InGaZnO4 with an amorphous structure, O atom (bonded to 3 In; 2.74 Å from the defect) at an O vacancy holding one H (charge -1; as H on metal; the missing O was bonded to 2 In and 1 Ga; nearest metals Ga at 2.1 Å, Ga at 2.3 Å, In at 2.6 Å, In at 2.8 Å and In at 3.5 Å) | r2SCAN (remark: such values missed their lab check; a learned potential made the glass; it may ionize in a larger cell; metals trap two of the electrons, and in HSE06 such forms are almost never as stable as charge +1) | ¹⁷O quadrupolar coupling constant C_Q 5.08 MHz | electric field gradient asymmetry parameter 0.51